Simulation summary

| Formula | Space group | Method | Remark | Energy of formation [eV per atom] |
|---|---|---|---|---|
| trigonal Mn2FePt9 | P-3m1 | DFT-HSE06 | - | -0.57 |
| hexagonal ScZn5 | P6/mmm | MACE-MPA-0 (machine-learned potential) | - | -0.21 |
| monoclinic TlNbO4 | P2/c | DFT-PBEsol | - | -1.95 |
| monoclinic Cs2BaCd2Se4 | C2/m | DFT-HSE06 | - | -1.32 |
| C3Ge12Si | R3m | optPBE-vdW | doubtful: it includes the strain energy of another functional's geometry | 0.45 |
| TaAl5 | R32 | LAK | doubtful: it includes the strain energy of another functional's geometry | -0.21 |
| hexagonal MgPtO3 | P6322 | DFT-PBEsol | - | -1.27 |
| chalcopyrite LiInSe2 | - | DFT (LDA) | doubtful: it includes the strain energy of another functional's geometry | -0.88 |